First-principles data

r2SCAN+D4 predicts that C4O2N4S2 (space group C2/m) has a volume of 13.9 A^3/atom.
r2SCAN+rVV10 predicts that CaCl2-type CaBr2 (space group Pnnm) has a total magnetic moment per atom of 0.00 μ_B/atom.
r2SCAN+rVV10 predicts that Gd4CN2Cl2 (space group P-3m1) has a mass per unit volume of 7.18 g/cm³, a decomposition energy (negative if stable) of 56 meV per atom, a cohesive energy per atom of 5.88 eV atom⁻¹ and a D(EF) of 0.09 per eV per atom.
r2SCAN+rVV10 gives CsVH3 (space group P4/mmm) a largest site-resolved magnetic moment of 1.09 μ_B, a magnetization of 0.00 T, a spin polarization ratio at the Fermi energy (absolute value) of 0.0 % and an energetic preference for ferromagnetism over the lowest-lying alternative ordering of -123 meV per magnetic atom.
PBEsol ΔSCF gives Lu4B2O9 (space group P21/c) a ΔE_Stokes(Ce³⁺) of 0.18 eV.
DFT-r2SCAN predicts that ZrHgSnTe (space group P4/nmm) has a modulus of rigidity (G) of 28 GPa and an elastic modulus (E) of 70 GPa.
r2SCAN+D4 predicts that CuTeSeCl (space group P21/c) has a mass per unit volume of 5.01 g/cm³.
DFT-r2SCAN predicts that Be2MoSi2N5 (space group P3m1) has a volume of 9.4 A^3/atom.